Simulation summary

V3WC4 in Pm-3m, hydrogen at an interstitial site by r2SCAN => change in total magnetization of the cell upon insertion of one H atom 0.00 μ_B
TiWC2 in I41/amd, hydrogen at an interstitial site by r2SCAN => change in total magnetization of the cell upon insertion of one H atom 0.00 μ_B
TaGeSb in P4/nmm, hydrogen at an interstitial site by revTPSS => change in total magnetization of the cell upon insertion of one H atom 0.00 μ_B
ScCo2P2 in I4/mmm, hydrogen at an interstitial site by r2SCAN => change in total magnetization of the cell upon insertion of one H atom 0.06 μ_B
Mg3BN3 in P4/mmm, hydrogen at an interstitial site by r2SCAN => change in total magnetization of the cell upon insertion of one H atom 1 μ_B
KAu4In6 in P-6m2, hydrogen at an interstitial site by r2SCAN => change in total magnetization of the cell upon insertion of one H atom 0.00 μ_B
Re2Al2GeSi in P4mm, interstitial H by r2SCAN => change in total magnetization of the cell upon insertion of one H atom 0.00 μ_B
Ru3Ir2ZnSi4 in P4/mmm, hydrogen at an interstitial site by r2SCAN => change in total magnetization of the cell upon insertion of one H atom 0.00 μ_B
Ni2ZnGa in Fm-3m, interstitial H by r2SCAN => change in total magnetization of the cell upon insertion of one H atom 0.00 μ_B
Co3NiAs8 in Cm, hydrogen at an interstitial site by r2SCAN => change in total magnetization of the cell upon insertion of one H atom 0.00 μ_B
MgSiN2 in R-3m, hydrogen at an interstitial site by r2SCAN => change in total magnetization of the cell upon insertion of one H atom 1 μ_B
LaNiGa in P4/nmm, interstitial H by r2SCAN => change in total magnetization of the cell upon insertion of one H atom 0.00 μ_B